First-principles data

| Formula | Symmetry | Functional | D(E) averaged from about 0.4 eV below to about 0.4 eV above E_F [states/eV per atom] |
|---|---|---|---|
| MgPt3 | Cmmm | TM | 0.665 |